Simulation summary

We ran PBE on a slab cut parallel to the (112̄0) plane of CsKBr₂ (roughly 7 Å in thickness, outermost Cs sites occupied by Rb) and found that its ionization potential (IP) is 5.58 eV.
We ran PBE on an isolated sheet of Sn₃GeSe₄ in Cm, #8 (2-layer-thick film) (remark: doubtful) and found that its ionization potential (IP) is 3.48 eV.
Experiment gives MgO (Fm-3m) an ionisation energy of 9.1 eV (UPS). When the (110) surface of MgO in Fm-3m (9.0 Å film) is calculated with revTPSS, the ionization potential (IP) is 4.64 eV.
When an isolated sheet of B₄N₃P in R3̄m, #166 (number of layers: 1) is calculated with HSE06@PBE (remark: doubtful), the ionization potential (IP) is 6.59 eV.
When a Te_S center (site 4 of 4) in a sheet of Mo₃S₄Se₂ (substituted fraction x = 1/12) is calculated with r²SCAN+D3(BJ)-ATM (remark: doubtful), the ionization potential (IP) is 5.94 eV.
We ran r2SCAN on a (112̄0)-oriented Ca₂N surface in R3̄m, #166 (d_slab = 7.1 Å) and found that its ionization potential (IP) is 2.22 eV.
We ran PBE on a (010)-oriented Li₃Zn₂SbO₆ surface in C2/m, #12 (d_slab = 4.6 Å) and found that its ionization potential (IP) is 5.45 eV.
When a sheet of VPt2Se6 in C2/m (2 layers) is calculated with PBE+D3(BJ), the ionization potential (IP) is 4.95 eV.
We ran r²SCAN+rVV10 on the (11-20) surface of SnGeSi in P3m1 (4.2 Å film, hydrogen-capped) and found that its ionization potential (IP) is 5.08 eV.
We ran HSE06@PBE on a (100)-oriented Te₅Se surface in P2, #3 (d_slab = 11.6 Å) and found that its ionization potential (IP) is 5.26 eV.
We ran optB86b-vdW on the (10-11) surface of CaZn2Sb2 in P-3m1 (13.8 Å film) and found that its ionization potential (IP) is 4.11 eV.
When the (001) face of baddeleyite (ZrO₂) (d_slab = 10.4 Å) is calculated with PBEsol, the ionization potential (IP) is 7.05 eV.
We ran PBEsol+D3 on a (0001)-oriented alpha-quartz GeO₂ surface (d_slab = 7.5 Å) and found that its ionization potential (IP) is 8.12 eV.
We ran r²SCAN+D3(BJ) on an isolated sheet of kawazulite (Bi₂SeTe₂) (3-layer-thick film) and found that its ionization potential (IP) is 5.28 eV.
When the (100) face of byströmite (MgSb₂O₆) (d_slab = 7.0 Å) is calculated with r²SCAN+D4, the ionization potential (IP) is 8.55 eV.
When a (112̄0)-oriented PbCdSSe surface in R3m, #160 (d_slab = 4.1 Å) is calculated with vdW-DF-cx, the ionization potential (IP) is 5.06 eV.